Calculated properties

crystal & space group & system & functional & remark & Seebeck coefficient at 600 K (doping 1e+18 per cm³) [μV/K] & Seebeck coefficient at 600 K (doping 1e+19 per cm³) [μV/K] & Seebeck coefficient at 600 K (doping 1e+20 per cm³) [μV/K] & Seebeck coefficient at 600 K (doping 1e+21 per cm³) [μV/K] \\
\hline
AgSc(SO4)2 & C2/m, #12 & holes & r2SCAN + SOC & The holes are so heavy that they may hop rather than move in bands, which the calculation assumes & 787 & 588 & 389 & 186 \\